Simulation summary

Calculations on an unsaturated bond on a Ge atom bonded to three O atoms, close to the interface of GeO₂ on Ge(001) (3.7 Å into the amorphous GeO2 from interface 2, total charge 0, reaction: Ge-H + HCl → Ge-Cl + H2) with DFT (r2SCAN) (remark: one path at one site in one model; an end point may not be fully relaxed; the reactants have a lower arrangement; not checked against measurements) yield an energy of the initial state with respect to a lone neutral passivated site and a free HCl molecule of -0.16 eV.